1. LaMg5Ir2 [Immm, No. 71]: r²SCAN compression modulus 68 GPa